GeSeS [P21/c] by HSE06+D3 => total magnetic moment per atom 0.00 μ_B/atom